Calculated properties

At the r²SCAN+rVV10 level, LiAgFe2Te4 [I-4] shows a formation energy of -0.23 eV/atom.
According to r2SCAN meta-GGA, rhodium ruthenium oxide (Rh₂RuO₆) [P4₂/mnm, #136] has a formation energy of -1.06 eV/atom.
At the r2SCAN meta-GGA level, intermetallic TiAu₆ [P2₁/m, #11] shows a formation energy of -0.20 eV/atom.
According to r²SCAN+rVV10, vanadium nickel antimonide (V₃NiSb₅) [P2₁, #4] has a formation energy of -0.19 eV/atom.
According to r²SCAN+U, Mg2BeF6 [Pnma] has a formation energy of -3.64 eV/atom.
At the r²SCAN+rVV10 level, CdSn5Sb2 [I-42m] shows a formation energy of 0.07 eV/atom.
According to r2SCAN meta-GGA, iron beryllium silicide (FeBeSi) [P4/nmm, #129] has a formation energy of -0.11 eV/atom.
At the r²SCAN+rVV10 level, ScSbS₃ [Pnma, #62] shows a formation energy of -1.22 eV/atom.
At the HSE06+D3 level, wurtzite cadmium telluride shows a formation energy of -0.47 eV/atom. In experiments on CdTe (F-43m), the formation enthalpy is -102.6 kJ/mol, or -0.5317 eV/atom (298 K).
At the r2SCAN meta-GGA level, iron nickel germanide (FeNi₃Ge₄) [R3, #146] shows a formation energy of -0.05 eV/atom.
According to r2SCAN meta-GGA, manganese boride (Mn₂B₅) [P6₃/mmc, #194] has a formation energy of -0.21 eV/atom.
According to r²SCAN+rVV10, gold molybdenum sulfide (Au₂MoS₄) [P1̄, #2] has a formation energy of -0.43 eV/atom.
According to r2SCAN meta-GGA, intermetallic NbVMn₄ [F4̄3m, #216] (treated as non-magnetic) has a formation energy of 0.19 eV/atom.
At the r2SCAN meta-GGA level, Ti2O3 [Immm] shows a formation energy of -3.18 eV/atom. In the lab, Ti2O3 (s-A (low-temperature), R-3c) shows a formation enthalpy of -1520.8 kJ/mol (298 K).
At the r2SCAN meta-GGA level, NaTiHg [P21/m] shows a formation energy of -0.14 eV/atom.
At the HSE06 hybrid DFT level, InAl3As4 [P-43m] shows a formation energy of -0.54 eV/atom.
According to r²SCAN+rVV10, rubidium chromium telluride (Rb₂CrTe₂) [Cmce, #64] has a formation energy of -0.73 eV/atom.
At the r2SCAN meta-GGA level, FeF₄ (iron tetrafluoride) [P2₁/c, #14] shows a formation energy of -2.19 eV/atom.
At the r²SCAN+rVV10 level, magnesium zirconium tin oxide (MgZrSnO₄) [P2₁/c, #14] shows a formation energy of -2.81 eV/atom.
According to r2SCAN meta-GGA, SrTiC [P42/m] has a formation energy of -0.27 eV/atom.
According to r²SCAN+rVV10, ruthenium iridium oxide (RuIr₂O₇) [C2/c, #15] has a formation energy of -0.93 eV/atom.
At the r²SCAN+rVV10 level, La4CuP4O [R-3m] shows a formation energy of -1.57 eV/atom.
According to r2SCAN meta-GGA, titanium tungsten carbide (Ti₂₄W₃₂C₃₉) [R3m, #160] has a formation energy of -0.56 eV/atom.
According to r2SCAN meta-GGA, Ca2InGaON2 [Pnma] has a formation energy of -1.26 eV/atom.